First-principles data

At the DFT-r2SCAN level, Y3CoB7 (No. 63) shows a per-atom electron population of the occupied Y(4d) states of 2.1, an occupied Y 4d band center relative to the Fermi level of -3.28 eV, a per-atom electron population of the occupied Co(3d) states of 7.7, an occupied Co 3d band center relative to the Fermi level of -2.57 eV, a per-atom electron population of the occupied B(2p) states of 2.5 and an occupied B 2p band center relative to the Fermi level of -4.06 eV.
According to DFT-r2SCAN, La2CoPtC (P4/mmm) has a volume per atom of 20.4 Å³ per atom.
According to DFT-r2SCAN, TmMoO4Cl (No. 12) has a ΔHf of -2.76 eV per atom.
At the DFT-r2SCAN level, SrAgZn2 (Pmn21) shows a shear elastic modulus of 19.6 GPa, an E-modulus of 51.4 GPa, a transverse contraction ratio of 0.31, a D_calc of 5.88 g/cm^3, a bulk modulus under hydrostatic loading of 43.5 GPa and a universal anisotropy index A^U of 0.58.
At the r2SCAN+rVV10 level, Nb2CSe2 (No. 166) shows an imaginary part of the interband dielectric function at 0.5 eV of 32, an imaginary part of the interband dielectric function at 0.75 eV of 32, an imaginary part of the interband dielectric function at 1 eV of 26, an imaginary part of the interband dielectric function at 1.25 eV of 8.8, an imaginary part of the interband dielectric function at 1.5 eV of 10 and an imaginary part of the interband dielectric function at 2 eV of 10.
At the r2SCAN+rVV10 shifted to the HSE06 gap level, ordered Rb0.75K0.25Cl (No. 221) shows a direct absorption edge (α = 10 μm⁻¹) of 7.15 eV, a linear absorption coefficient (direct transitions, 589 nm) of 0.00 per μm and a theoretical maximum power conversion efficiency of a 0.5 μm thick solar cell from direct absorption of 0.0 %.
At the DFT-r2SCAN level, La2CuAu3 (No. 25) shows a width of the photon-energy range with hyperbolic dispersion of 0.00 eV and an average interband dielectric loss factor ε″ over the 800–2500 nm band of 38.
According to r2SCAN + spin-orbit coupling, Y3VFe8 (R3m) has an orbital contribution to the V magnetic moment with spins oriented along the c axis of -0.038 μB and a vanadium orbital moment m_orb for S ∥ a of -0.036 μB.
At the DFT-r2SCAN level, Hf2Cu3Ga (No. 69) shows a Vzz(Ga) of 9.78 ×10²¹ V/m², an EFG asymmetry (Ga) of 0.03, an absolute value of eQV_zz/h at the gallium nucleus of 40.4 MHz and a highest zero-field quadrupole resonance frequency of the Ga nuclei of 20.2 MHz.
According to DFT-r2SCAN, La2ScPt4Sn3 (No. 115) has an average interband dielectric loss factor ε″ over the 800–2500 nm band of 33.
According to DFT-r2SCAN, Ti7NbN8 (No. 225) has an average interband dielectric loss factor ε″ over the 800–2500 nm band of 14.
At the DFT-r2SCAN level, SrPdCuAs2 (No. 129) shows a Sr-4d N(EF) per eV per Sr atom of 0.28, a Pd-4d N(EF) per eV per Pd atom of 0.52, a Cu-3d N(EF) per eV per Cu atom of 0.14, an As-4s N(EF) per eV per As atom of 0.045 and an As-4p N(EF) per eV per As atom of 0.49.